Computed values

Compound, System, Functional, Remark, Result
(101) surface of α-cristobalite SiO2 with a single-silanol density of 4.9 nm⁻², "O atom (in C9H17N2O3Zr; bonded to 2 O) of the adsorbed product of the step O-Zr(C5H5)(NMe2)2* + O3 → O-Zr(NMe2)2(C5H5O3)* (earlier: ZrCp(NMe2)3 binds at O-H and loses NMe2 as HNMe2), at a coverage of 0.61/nm²", r2SCAN on r2SCAN+rVV10 geometries, the product may have lower forms, Bader atomic charge q(O) in the electronic ground state -0.05 e
amorphous indium-zinc oxide (1:3 In:Zn), "Zn atom (neighbours O at 1.94, 2.00 and 2.04 Å; H at 1.58 Å; nearest metal Zn at 2.95 Å; 1.58 Å from the defect) at interstitial H (charge -1; as H on metal; nearest metals Zn at 1.6 Å, In at 1.9 Å, Zn at 2.4 Å, Zn at 3.1 Å and Zn at 3.4 Å)", LAK on r2SCAN geometries, "such values missed their lab check; a learned potential made the glass; usually not the lowest form at this charge; the sign means little, as η is near 1", ⁶⁷Zn quadrupole coupling C_Q (eQV_zz/h) 16.1 MHz; EFG tensor asymmetry 0.90